Formula; Symmetry; Case; Method; Remark; Lowest plasmon energy (best-conducting or mean polarization) [eV]
orthorhombic NaRaNiGe; Cmcm, orthorhombic; -; r²SCAN, for the best-conducting or the mean polarisation; above a zero of ε1 at 4.09 eV that is too damped to count; 8.26
tetragonal GaSb (gallium(III) antimonide); I4̄m2, tetragonal; -; r²SCAN+rVV10, for the best-conducting or the mean polarisation; above a zero of ε1 at 1.27 eV that is too damped to count; 14.92
tetragonal PbBiPo; P4/nmm, tetragonal; wavelength: 250, thickness: 10; r²SCAN, for the best-conducting or the mean polarisation; above a zero of ε1 at 5.19 eV that is too damped to count; 14.24
rhombohedral KCu₄P₂; R3̄m, rhombohedral; wavelength: 633, thickness: 10; PBE, for the best-conducting or the mean polarisation; -; 1.33
D022 tantalum trialuminide; -; -; r²SCAN, for the best-conducting or the mean polarisation; -; 18.04
Na3Cu4S4; P2/m; wavelength: 633, thickness: 10; PBEsol, for the best-conducting or the mean polarisation; -; 1.58
cubic MgPtGa₂; Fm3̄m, cubic; -; r²SCAN, for the best-conducting or the mean polarisation; -; 15.55
tetragonal K₂Pd₂In; P4/nmm, tetragonal; wavelength: 633, thickness: 10; r²SCAN, for the best-conducting or the mean polarisation; -; 3.99
cubic NiTe (nickel monotelluride); F4̄3m, cubic; -; r²SCAN+rVV10, for the best-conducting or the mean polarisation; -; 3.06
tetragonal Lu₂Rh; I4/mmm, tetragonal; -; r²SCAN, for the best-conducting or the mean polarisation; -; 13.43
tetragonal Li₂MgIn₂; P4/mbm, tetragonal; -; r²SCAN, for the best-conducting or the mean polarisation; -; 11.35
PdSeCl; P42/mmc; wavelength: 633, thickness: 10; r²SCAN+rVV10, for the best-conducting or the mean polarisation; -; 4.41
tetragonal Li₂PtH₂; I4/mmm, tetragonal; wavelength: 633, thickness: 10; r²SCAN, for the best-conducting or the mean polarisation; -; 3.60
Sr2Bi2ICl; P4/nmm; -; r²SCAN, for the best-conducting or the mean polarisation; -; 2.76
CsCl-type CaPd; Pm3̄m, cubic; wavelength: 250, thickness: 10; PBE, for the best-conducting or the mean polarisation; -; 9.08
rhombohedral ThHfZr₂N₄; R3m, rhombohedral; -; r²SCAN+rVV10, for the best-conducting or the mean polarisation; -; 3.00
rhombohedral AgSnSb₃Te₃; R3m, rhombohedral; wavelength: 633, thickness: 10; r²SCAN, for the best-conducting or the mean polarisation; above a zero of ε1 at 0.19 eV that is too damped to count; 15.95
Li5Hg2Bi5; P4/mmm; -; r²SCAN+rVV10, for the best-conducting or the mean polarisation; -; 11.97
LiYAu2; Fm-3m; -; r²SCAN, for the best-conducting or the mean polarisation; -; 11.89
cubic Li₂PtSn; F4̄3m, cubic; wavelength: 633, thickness: 10; PBE, for the best-conducting or the mean polarisation; -; 12.46
cubic CuGaAl; F4̄3m, cubic; -; r²SCAN, for the best-conducting or the mean polarisation; above a zero of ε1 at 1.96 eV that is too damped to count; 15.08
CaCr2B6; Immm; -; r²SCAN, for the best-conducting or the mean polarisation; above a zero of ε1 at 1.27 eV that is too damped to count; 20.96
cubic LiPtIn₂; Fm3̄m, cubic; -; r²SCAN, for the best-conducting or the mean polarisation; -; 12.32
Li2PbBi; Fm-3m; -; r²SCAN+rVV10, for the best-conducting or the mean polarisation; -; 3.95
trigonal HfTiCF₂; P3m1, trigonal; -; r²SCAN+rVV10, for the best-conducting or the mean polarisation; -; 7.24
Li2InGe; Fm-3m; -; r²SCAN, for the best-conducting or the mean polarisation; -; 12.86
orthorhombic Ca₂Pd; Pnma, orthorhombic; -; r²SCAN, for the best-conducting or the mean polarisation; -; 9.15
tetragonal Tl₂InTe₂Se₂; P4̄m2, tetragonal; -; r²SCAN+rVV10, for the best-conducting or the mean polarisation; -; 12.52
cubic LuRh₂In; Fm3̄m, cubic; -; r²SCAN+rVV10, for the best-conducting or the mean polarisation; -; 13.97
cubic Li₂MgSb; F4̄3m, cubic; -; r²SCAN, for the best-conducting or the mean polarisation; -; 2.19
Li2PtGe; F-43m; -; r²SCAN, for the best-conducting or the mean polarisation; above a zero of ε1 at 2.97 eV that is too damped to count; 14.92
orthorhombic SrLaSi₃; Cmcm, orthorhombic; -; r²SCAN, for the best-conducting or the mean polarisation; above a zero of ε1 at 2.11 eV that is too damped to count; 13.40